Computed values

formula  space group  case  theory  remark  result
methylated amorphous SiO2 (a model of SiOCH), with 2.8 Si-CH3 and 1.4 OH per nm²  -  (ethylcyclopentadienyl)(pyrrolyl)ruthenium adsorbed on a full inhibitor layer of (dimethylamino)trimethylsilane (bound by SiMe3(NMe2) + H* → SiC3H9* + C2H7N; 0.7 per nm²), 1.45 nm² cell  optB88-vdW//r2SCAN+rVV10  not checked against measurements; one patch of a glass that a learned potential made; the slab may have a lower form  ΔE<sub>ads</sub> for the molecularly adsorbed state (negative = stable) -0.92 eV
monolayer MoS2, after adsorbing 0.7 O per nm²  -  removal of one surface atom as SO(g), 1.40 nm² cell  RPBE//r2SCAN+rVV10  not checked against measurements; an upper bound  E<sub>rem</sub>, lowest value among the sites found, any ligands sourced from the surface 2.60 eV
monoclinic B2 C1 I5 La4  C2/m  r2SCAN structure, axes b < c < a  LAK + Boltzmann transport with a constant mean free path  the same calculation in r2SCAN missed its lab check; without dispersion, so weakly bound layers or chains may lie too far apart; so anisotropic that a polycrystal's value can lie far from the mean; numerically unsure, as it hardly conducts in one direction  1/(e·abs(mean R<sub>H</sub>)) at 295 K 0.0255 ×10²² cm⁻³
the gas-phase dissociative electron attachment e⁻ + Zn(allyl) → Zn + allyl⁻  -  -  r2SCAN-D4//ωB97X-D3(BJ)  not checked against measurements  reaction threshold energy from thermochemistry at 0 K -0.23 eV
bare Co(0001)  -  C atom (bonded to N and 2 C) of intact adsorbed aniline, coverage 1.19 per nm²  r2SCAN ΔSCF on r2SCAN+rVV10 geometries  its lab check passed, but had no case like this  C 1s core-level binding energy relative to E<sub>F</sub> (calibrated against one experimental peak) 285.90 eV
cluster of 4 Mn atoms on the clean Ti termination of TiN(111)  -  lowest form found, unreacted with the surface  PBEsol  the same calculation in r2SCAN+rVV10 missed its lab check; the slab's magnetism may be an artefact  binding energy per atom relative to isolated adatoms (positive = bound) 0.36 eV; energy to remove one atom from the cluster as an isolated adatom 0.36 eV; cluster binding energy per atom with respect to atoms in vacuum (> 0 if bound) 3.82 eV; energy cost of dividing into two surface-bound clusters with 2 and 2 atoms 0.75 eV
the gas-phase protolysis TiBr4 + HI → TiBr3I + HBr  -  -  ωB97X-D3(BJ)  -  Δ<sub>r</sub>S(298 K, 1 bar) 9.6 J/(mol K); ΔZPVE from reactants to products 1.3 kJ/mol
Al(N(CH<sub>3</sub>)<sub>2</sub>)(acac)_ads → Al(N(CH<sub>3</sub>)<sub>2</sub>)_ads + acac_ads on an Al<sub>3</sub>Sc(111) slab with a mixed Al/Sc surface layer  -  acac: acetylacetonate  optB88-vdW//rev-vdW-DF2  this method puts whole depositions too far uphill  reaction energy relative to isolated adsorbed species, without coadsorbate interactions 0.48 eV
wurtzite AlN  P63mc  Ge on Al's site next to interstitial H, in its lowest form at each charge  r2SCAN  not checked against measurements  lowest eigenvalue of the elastic dipole tensor in charge state 0 (positive for lattice expansion) 2.7 eV; second-largest principal component of the elastic dipole tensor for charge state 0 (positive if the defect expands the lattice) 3.2 eV; largest principal value of the elastic dipole tensor in charge state 0 (positive for lattice expansion) 8.9 eV
sapphire (Al<sub>2</sub>O<sub>3</sub>)  -  complex of a missing oxygen atom and a germanium substitutional on aluminum, charge 0, spin 1/2, about C1 symmetry, nucleus: O with 3 Al at 1.84 to 1.97 Å and 1 Ge at 1.95 Å, 1.95 Å from the atom with the most spin  DD-PBE0 on HSE06 geometries  -  isotropic ¹⁷O hyperfine constant A<sub>iso</sub> -57.4 MHz; ¹⁷O anisotropic hfi parameter (A∥ − a)/2 -7.96 MHz; net unpaired spin inside the atomic Voronoi polyhedron 0.046 electrons
beta-Si<sub>3</sub>N<sub>4</sub>  P6<sub>3</sub>/m  oxygen substitutional on nitrogen, on the N site with 3 Si neighbours at a mean 1.73 Å, net spin 0 μB at charge +1 and 1 μB at charge 0  DD-r2SCAN  one charge is never the lowest (negative U); such values missed their lab check  Franck-Condon photoionization energy for electron release from charge 0 5.11 eV; vertical emission energy for radiative hole capture at charge state 0 1.84 eV
single Sn_Si defect 0.4 Å beneath the Si-terminated TaSi<sub>2</sub>(10-12) surface  -  -  r2SCAN+rVV10 on rescaled rev-vdW-DF2 geometries  the same calculation in rev-vdW-DF2 missed its lab check on pure metals  energy change on replacing one silicon atom with tin (source: solid α-tin, sink: solid silicon) -0.20 eV; energy of the impurity at this site relative to the same kind of site 4.2 Å deep (negative means more stable here) -1.94 eV
amorphous HfO<sub>2</sub> with 6.7 OH/nm²  -  reaction C4H12NOSi* + H* → C4H13NOSi at a full inhibitor layer of bis(dimethylamino)dimethylsilane (bound by SiMe2(NMe2)2 + H* → SiC4H12N* + C2H7N; 1.7 per nm²), 1.19 nm² cell  r2SCAN+rVV10  this method missed its lab check on layers' densities and losses; one patch of a glass that a learned potential made  E<sub>a</sub> 1.00 eV; reaction energy excluding product desorption 0.96 eV; energy of reaction to the separated products 2.64 eV; energy of desorption of the volatile product 1.69 eV
(110) surface of molybdenum with a 2×1 superstructure of oxygen in threefold hollows at half-monolayer coverage  -  C atom (bonded to 2 H and 2 C; C-C 1.52 Å) of intact adsorbed BuSH, coverage 0.89 per nm²  r2SCAN on r2SCAN+rVV10 geometries  at best metastable, as a reacted form is lower  atoms-in-molecules (AIM) charge on C in the ground state 0.04 e
isolated system of one neutral bromine atom and one neutral molybdenum atom  -  lowest electronic state found, spin-unrestricted  scalar-relativistic r2SCAN  -  spin-squared expectation value ⟨S²⟩ at 2.2 Å 8.77
CoSi<sub>2</sub>(111) (bare, Si-Co-Si termination)  -  C atom (bonded to 3 H and C) of intact adsorbed acetic acid, coverage 0.91 per nm²  PBEsol ΔSCF on r2SCAN+rVV10 geometries  not checked against measurements; at best metastable, as a reacted form is lower; the hole is probably overscreened in this small cell; a charge-transfer final state, so the main line may lie higher  C 1s core-level shift (CLS) referenced to C with 3 H and one C as neighbors in the free AcOH molecule, with the surface's pre-adsorption work function added -0.26 eV
O-site vacancy at the (010)-plane 180° domain wall in Pca2₁ orthorhombic Hf<sub>0.5</sub>Zr<sub>0.5</sub>O<sub>2</sub>  -  with the tetragonal pattern reversed and the polar layers in register, which is locally Pbca, cations ordered in planes that alternate along c, charge +1, defect at (0.25, 0.75, 0.25) of the non-polar parent's cell, 3-fold O site, one defect per 53 Å² of wall, wall moving with oxygen crossing the cation plane  HSE06 on r2SCAN+rVV10 geometries  not checked against measurements  ΔE‡ for motion of the undefected domain wall, same area of wall 0.849 eV
Re on Ta(110) in pseudomorphic registry  -  -  rev-vdW-DF2  the same calculation in r2SCAN+rVV10 missed its lab check on wetting  energy change per atom on transferring metal from its unstrained bulk to monolayer 1 (negative when it wets) 0.11 eV; differential formation energy per atom of monolayer 2 (reference: unstrained bulk metal) 0.61 eV; differential formation energy per atom of monolayer 3 (reference: unstrained bulk metal) 0.16 eV; Δγ for the first monolayer, bulk-metal reference 0.23 J/m2; adsorption energy per atom of the first monolayer, free-atom reference (positive = exothermic) 7.97 eV; first-monolayer subsurface energy relative to the surface overlayer, per atom (negative if burial is favoured) -0.39 eV
isolated system of one neutral platinum atom and one neutral gold atom  -  lowest electronic state found, relative to the separate atoms  scalar-relativistic r2SCAN  not checked against measurements; lacks spin-orbit coupling, which matters here  interaction energy ΔE<sub>int</sub> at 1.2 Å 138.5 eV; interaction energy ΔE<sub>int</sub> at 1.3 Å 88.63 eV; interaction energy ΔE<sub>int</sub> at 1.4 Å 55.99 eV; interaction energy ΔE<sub>int</sub> at 1.5 Å 34.80 eV; interaction energy ΔE<sub>int</sub> at 1.6 Å 21.04 eV; interaction energy ΔE<sub>int</sub> at 1.8 Å 6.283 eV
orthorhombic B2 Lu1 Ru1  Pnma  r2SCAN structure, axes b < a < c  r2SCAN+SOC  -  G/A (ballistic) across (111) 0.317 ×10¹⁵ S/m²
SiF<sub>3</sub>-NH<sub>2</sub> + H2O reaction in aqueous solution (Si–N cleavage, silicon nitride cluster model)  -  3 further explicit waters, in pure water, associative path  ωB97M-V/SMD//B3LYP-D4  this method missed its lab check  G(reactant complex) − G(separated reactants) at 25 °C 21.2 kJ/mol; relative Gibbs energy of intermediate 1 (adduct, 25 °C, separated reactants = 0) 8.8 kJ/mol; relative Gibbs energy of the adduct INT2 (25 °C, separated reactants as zero) 16.1 kJ/mol; G<sub>rel</sub> of the 3rd intermediate (adduct, T = 25 °C, zero at isolated reactants) -45.7 kJ/mol; ΔG<sub>TS4</sub> relative to the sum of the isolated reactants (Si-N scission, T = 25 °C) -10.4 kJ/mol; ΔG of the product complex vs. separated reactants (25 °C) -79.9 kJ/mol
amorphous In-Ga-Zn oxide (In:Ga:Zn = 3:1:2)  -  Zn atom (bonded to 5 O; 3.67 Å from the defect) at an O vacancy holding one H (charge +1; as H on metal; the missing O was bonded to 2 In and 1 Ga; nearest metals In at 2.0 Å, In at 2.4 Å, Ga at 2.4 Å, Ga at 3.2 Å and Zn at 3.5 Å)  LAK on r2SCAN geometries  such values missed their lab check; a learned potential made the glass  zinc-67 quadrupolar coupling C_Q 29.0 MHz
monoclinic Al3 N4 Y1  Cm  chromium substitutional on aluminum, an ordered alloy, on the 2a site with 4 N neighbours at a mean 1.95 Å  r2SCAN with HSE06 band edges  this method missed its lab check  most positive stable charge state 3 e; lowest value of q among the stable charge states -1 e
a-InGaZnO<sub>4</sub>  -  Ga atom (bonded to 6 O at 1.92 to 2.14 Å), defect-free, quenched sample 5  LAK on r2SCAN geometries  such values missed their lab check; a learned potential made the glass  ⁷¹Ga C_Q -8.8 MHz
production of CH<sub>3</sub>⁻ plus O<sub>2</sub> by dissociative attachment of a free electron to vapor-phase CH<sub>3</sub>OO  -  parent molecule: methylperoxyl radical  r2SCAN-D4//ωB97X-D3(BJ)  not checked against measurements  reaction threshold energy from thermochemistry at 0 K 1.19 eV
a-In-Ga-O (cation ratio In:Ga = 1:2)  -  O atom (bonded to 2 In and 1 Ga; 3.91 Å from the defect) at interstitial H (charge -1; as a hydroxyl; nearest metals Ga at 2.5 Å, In at 2.6 Å, Ga at 2.7 Å, In at 2.7 Å and In at 3.5 Å)  LAK on r2SCAN geometries  such values missed their lab check; a learned potential made the glass; metals trap two of the electrons, and in HSE06 such forms are almost never as stable as charge +1; includes a lasting rearrangement of the glass  ¹⁷O quadrupole coupling C_Q (eQV_zz/h) 6.45 MHz
a-In<sub>2</sub>O<sub>3</sub>  -  In atom (bonded to 6 O; to 5 O without the defect; 3.91 Å from the defect) at interstitial H (charge -1; as a hydroxyl; nearest metals In at 2.2 Å, In at 2.4 Å, In at 2.5 Å, In at 3.0 Å and In at 3.4 Å)  HSE06 on r2SCAN geometries  such values missed their lab check, which had only other elements; a learned potential made the glass; it may ionize in a larger cell; metals trap two of the electrons, and in HSE06 such forms are almost never as stable as charge +1  ¹¹⁵In quadrupole coupling C_Q (eQV_zz/h) 321 MHz
Ti(N(CH3)2)2(CH3)Cl adsorbed on Al-terminated γ-TiAl(110)  -  -  r2SCAN+rVV10//rev-vdW-DF2  the same calculation in rev-vdW-DF2 missed its lab check; the slab's lower magnetic state isn't used  formation energy w.r.t. Ti(s) + CH<sub>4</sub>(g) + NH<sub>3</sub>(g) + HCl(g) + H<sub>2</sub>(g) 0.02 eV
amorphous In-Ga-Zn-O (In:Ga:Zn = 1:3:6)  -  42 Zn atoms, defect-free, quenched sample 3  r2SCAN  not checked against measurements; a learned potential made the glass  initial-state σ(ΔE<sub>B</sub>) of Zn 1s across atoms 0.20 eV; minimum minus mean Zn 1s binding energy in the initial-state approximation -0.66 eV; maximum initial-state Zn 1s binding-energy shift relative to the mean over these atoms 0.39 eV
gas-phase dissociation InMe(tBu) → InMe + tBu  -  -  B2GP-PLYP-D3(BJ)//ωB97X-D3(BJ)  not checked against measurements  bond cleavage energy at 0 K 0.65 eV
amorphous In-Ga-Zn-O (In:Ga:Zn = 3:1:1)  -  O atom (bonded to 2 In, 1 Ga and 1 Zn; 3.78 Å from the defect) at interstitial H (charge +1; as a hydroxyl; nearest metals Zn at 2.4 Å, In at 2.6 Å, Ga at 2.7 Å, In at 3.1 Å and In at 3.1 Å)  LAK on r2SCAN geometries  such values missed their lab check; a learned potential made the glass; the sign means little, as η is near 1  ¹⁷O quadrupole coupling C_Q (eQV_zz/h) 2.11 MHz
acid-mediated (H<sub>3</sub>O⁺) hydrolytic rupture of the Ge–O bond in the oxidized-SiGe model compound Ge(OH)<sub>3</sub>-OSiH<sub>3</sub> in water  -  3 further explicit waters, etchant at 1 mol/L, associative path  LC-ωPBE-D3(BJ)/SMD//B3LYP-D4  this method missed its lab check; the change with temperature is unreliable; probably too high, as the hydronium must stay beside the bond  log10 of the reaction rate per bond in 1/s from the Eyring equation at 80 °C with 1 M etchant 1.5; log10 of the reaction rate per bond in 1/s from the Eyring equation at 160 °C with 1 M etchant 1.7